First-principles data

Within optB86b-vdW, a bilayer of PtSSe (Se-Pt-S from the bottom) on HfS2 in AbC BaC stacking (sites lettered from the bottom, anions in capitals, strained to a common lattice) (remark: not checked against measurements) is found to have a VBM relative to the vacuum level above of -6.516 eV and a CB edge position vs. top vacuum level of -6.126 eV.

an antiparallel bilayer of MgCl2 on HfS2 in AbC AcB stacking (sites lettered from the bottom, anions in capitals, strained to a common lattice) was studied in HSE06 on r²SCAN+rVV10 geometries (remark: not checked against measurements), where its zone-center VBM energy with the top-side vacuum level set to zero equals -6.956 eV, its fraction of the VBM probability density in layer 1 from the bottom equals 100 %, its fraction of the VBM probability density in layer 2 from the bottom equals 0.00 %, its E$_{CBM}$(M) − E$_{vac}$ (top side) equals -4.882 eV, its layer-resolved CBM weight (layer 1, numbered bottom to top) equals 100 % and its layer-resolved CBM weight (layer 2, numbered bottom to top) equals 0.00 %.